DFT results

crystal & symmetry & functional & computed VBM–CBM gap [eV] \\
\hline
monoclinic Cd$_{31}$CmAsTe$_{23}$S$_8$ & Cm, #8 & HSE06 & 1.39 \\